Computed values

r2SCAN meta-GGA predicts that tetragonal BiAlNi$_2$Hf$_2$ (I-42d, no. 122) has a m* (hole polaron) of 1.0 m_e. r²SCAN with HSE06 band edges gives interstitial Hg in Cu2HgO4 (I41/a) (in equilibrium with the phases into which the crystal would decompose) (remark: further charges may be stable) an energy of formation for net charge +2 with the electron chemical potential at the VBM of 0.79 eV.